Computed values

- Sr3Pd2Bi4 (C2/m, No. 12): r2SCAN+rVV10 CIELAB lightness 75, redness (a*) 2, CIELAB yellow-blue coordinate b* -2, CIELAB chroma C* 2
- BaPt3Ga2 (P6/mmm, No. 191): r2SCAN CIELAB lightness 84, redness (a*) 0.00, CIELAB yellow-blue coordinate b* 6, CIELAB chroma C* 6
- Ti6NiRh (I4/mmm): r2SCAN CIELAB lightness 78, redness (a*) 4, CIELAB yellow-blue coordinate b* 3, CIELAB chroma C* 5
- BaPd2Sb (Pmmn, No. 59): r2SCAN+rVV10 CIELAB lightness 72, redness (a*) -6, CIELAB yellow-blue coordinate b* 8, CIELAB chroma C* 10
- SrCu4Al4 (I4/m, No. 87): r2SCAN CIELAB lightness 84, redness (a*) -1, CIELAB yellow-blue coordinate b* 2, CIELAB chroma C* 2
- Ag4Zn3Al (P4/mmm, No. 123): r2SCAN CIELAB lightness 86, redness (a*) 0.00, CIELAB yellow-blue coordinate b* 0.00, CIELAB chroma C* 0.00
- La6As5Se (C2/m, No. 12): r2SCAN+rVV10 CIELAB lightness 63, redness (a*) 2, CIELAB yellow-blue coordinate b* 2, CIELAB chroma C* 3
- Rh2ZnGa (Fm-3m, No. 225): r2SCAN CIELAB lightness 76, redness (a*) -2, CIELAB yellow-blue coordinate b* 0.00, CIELAB chroma C* 2
- AgSn2Sb (R-3m, No. 166): r2SCAN+rVV10 CIELAB lightness 92, redness (a*) 0.00, CIELAB yellow-blue coordinate b* -1, CIELAB chroma C* 1
- CoRu (Pmma, No. 51): r2SCAN CIELAB lightness 87, redness (a*) 1, CIELAB yellow-blue coordinate b* -2, CIELAB chroma C* 2
- HfZrNiIr (F-43m, No. 216): r2SCAN CIELAB lightness 68, redness (a*) 7, CIELAB yellow-blue coordinate b* -2, CIELAB chroma C* 7
- Zr3C2P (P63/mmc, No. 194): r2SCAN CIELAB lightness 77, redness (a*) -1, CIELAB yellow-blue coordinate b* 10, CIELAB chroma C* 10
- Zr2MoZn (P4/mmm, No. 123): r2SCAN CIELAB lightness 75, redness (a*) 2, CIELAB yellow-blue coordinate b* -3, CIELAB chroma C* 4
- BaNi4Si12 (Im-3): r2SCAN CIELAB lightness 80, redness (a*) 3, CIELAB yellow-blue coordinate b* -3, CIELAB chroma C* 4
- AuBi2Sb2 (C2/m, No. 12): r2SCAN+rVV10 CIELAB lightness 96, redness (a*) 0.00, CIELAB yellow-blue coordinate b* 1, CIELAB chroma C* 1
- CuAg3Au4 (I4/mmm, No. 139): r2SCAN CIELAB lightness 88, redness (a*) 4, CIELAB yellow-blue coordinate b* 25, CIELAB chroma C* 26